DFT results

compound  case  method  remark  result
uncoated wurtzite-phase ZnO (101̄0)  ordered monolayer of the amine C12H27N (R-NH2 → RNH2*, R = dodecyl), coverage 3.98 molecules nm⁻², 2 per surface cell  r2SCAN+rVV10 on rev-vdW-DF2 geometries  this kind of calculation missed its lab check; such changes were mostly too negative  vacuum level shift ΔE_vac on coating, excluding band bending -2.44 eV
pristine (111) facet of Ir  ordered monolayer of the alcohol C12H26O (R-OH → RO* + ½ H2, R = dodecyl), coverage 4.49 molecules nm⁻², 2 per surface cell  BEEF-vdW on rev-vdW-DF2 geometries  this kind of calculation missed its lab check; such changes were mostly too negative  coating-induced work function change -1.32 eV
unpassivated (110) face of rutile-structured TiO₂  ordered monolayer of the carboxylic acid C12H24O2 (R-COOH → RCOO* + H*, R = undecyl, H* on a surface anion), coverage 2.61 molecules nm⁻², 1 per surface cell  rev-vdW-DF2  this kind of calculation missed its lab check; sensitive to the slab's thickness; such changes were mostly too negative  vacuum level shift ΔE_vac on coating, excluding band bending -1.47 eV
pristine (111) facet of Pd  ordered monolayer of the phosphonic acid C8H19O3P (R-PO(OH)2 → RPO3H* + ½ H2, R = octyl), coverage 4.36 molecules nm⁻², 2 per surface cell  rev-vdW-DF2  this kind of calculation missed its lab check; r2SCAN+rVV10's magnetism here may be an artefact; such changes were mostly too negative  coating-induced work function change -1.35 eV
bare TiN(100)  ordered monolayer of the alkyne C20H38 (R-C≡CH → RCC* + ½ H2, R = octadecyl), 3.2 molecules per nm², 2 per cell  r2SCAN+rVV10 on rev-vdW-DF2 geometries  this kind of calculation missed its lab check; such changes were mostly too negative  coating-induced work function change 0.88 eV
pristine (100) face of ZrN  ordered monolayer of the thiol C10H5F17S (R-SH → RS* + ½ H2, R = 1H,1H,2H,2H-perfluorodecyl), coverage 2.73 molecules nm⁻², 2 per surface cell  rev-vdW-DF2  this kind of calculation missed its lab check; such changes were mostly too negative  coating-induced work function change 1.00 eV
pristine (110) face of RuO₂  ordered monolayer of the carboxylic acid C19H38O2 (R-COOH → RCOO* + H*, R = octadecyl, H* on a surface anion), coverage 2.55 molecules nm⁻², 1 per surface cell  optB88-vdW on rev-vdW-DF2 geometries  this kind of calculation missed its lab check; r2SCAN+rVV10's magnetism here may be an artefact; such changes were mostly too negative; noisy by about 0.05 eV; without spin, though the layer may be magnetic  coating-induced work function change -0.98 eV
pristine (101̄0) face of GaN  ordered monolayer of the thiol C12H23F3S (R-SH → RS* + H*, R = 12,12,12-trifluorododecyl, H* on a surface anion), coverage 3.04 molecules nm⁻², 1 per surface cell  optB88-vdW on rev-vdW-DF2 geometries  this kind of calculation missed its lab check; such changes were mostly too negative  vacuum level shift ΔE_vac on coating, excluding band bending 0.65 eV
unpassivated (110) face of rutile-structured GeO₂  ordered monolayer of the alcohol C8H18O (R-OH → RO* + H*, R = octyl, H* on a surface anion), coverage 2.8 molecules nm⁻², 1 per surface cell  BEEF-vdW on rev-vdW-DF2 geometries  this kind of calculation missed its lab check; sensitive to the slab's thickness; such changes were mostly too negative  vacuum level shift ΔE_vac on coating, excluding band bending -1.60 eV
bare θ-TaN(0001), ending in Ta  ordered monolayer of the thiol C12H26S (R-SH → RS* + ½ H2, R = dodecyl), coverage 4.48 molecules nm⁻², 1 per surface cell  rev-vdW-DF2  this kind of calculation missed its lab check; such changes were mostly too negative  coating-induced work function change -1.98 eV
bare Au(111)  ordered monolayer of the phosphonic acid C6H2F5O3P (R-PO(OH)2 → RPO3H* + ½ H2, R = pentafluorophenyl), 3.43 molecules per nm², 2 per cell  optB88-vdW on rev-vdW-DF2 geometries  this kind of calculation missed its lab check; such changes were mostly too negative; noisy by about 0.05 eV; without the herringbone reconstruction  coating-induced work function change 0.74 eV
pristine (111) facet of Ag  ordered monolayer of the sulfonic acid C4H10O3S (R-SO3H → RSO3* + ½ H2, R = butyl), coverage 3.97 molecules nm⁻², 2 per surface cell  rev-vdW-DF2  this kind of calculation missed its lab check; such changes were mostly too negative  coating-induced work function change -0.01 eV
bare rutile SnO2(110)  ordered monolayer of the phosphonic acid C6H2F5O3P (R-PO(OH)2 → RPO3H* + H*, R = pentafluorophenyl, H* on a surface anion), 3.11 molecules per nm², 2 per cell  r2SCAN+rVV10 on rev-vdW-DF2 geometries  this kind of calculation missed its lab check; sensitive to the slab's thickness; such changes were mostly too negative; protons moved, so the layer isn't quite the equation's product  vacuum level shift ΔE_vac on coating, excluding band bending -0.13 eV
bare CoSi2(111), ending in a Si-Co-Si trilayer  ordered monolayer of the thiol C4H10S (R-SH → RS* + ½ H2, R = butyl), coverage 5.47 molecules nm⁻², 2 per surface cell  rev-vdW-DF2  this kind of calculation missed its lab check; such changes were mostly too negative  coating-induced work function change -2.30 eV
pristine (101̄0) face of AlN  ordered monolayer of the thiol C11H25NS (R-SH → RS* + H*, R = 11-aminoundecyl, H* on a surface anion), coverage 3.24 molecules nm⁻², 1 per surface cell  BEEF-vdW on rev-vdW-DF2 geometries  this kind of calculation missed its lab check; such changes were mostly too negative  vacuum level shift ΔE_vac on coating, excluding band bending -1.70 eV
pristine (111) facet of Pt  ordered monolayer of the phosphonic acid C11H25O4P (R-PO(OH)2 → RPO3H* + ½ H2, R = 11-hydroxyundecyl), coverage 3.75 molecules nm⁻², 1 per surface cell  rev-vdW-DF2  this kind of calculation missed its lab check; such changes were mostly too negative  coating-induced work function change -1.34 eV